{"formula": "NaZnIn3Bi4", "sg": "No. 215", "xc": "r2SCAN+rVV10", "formation energy per atom [eV per atom]": -0.10}
{"formula": "FeGa2S5", "sg": "No. 4", "xc": "r2SCAN+rVV10", "crystallographic density D_x [g cm⁻³]": 4.16, "formation energy ΔE_cp relative to the most competing phases [meV/atom]": 108, "cohesive energy [eV per atom]": 3.91}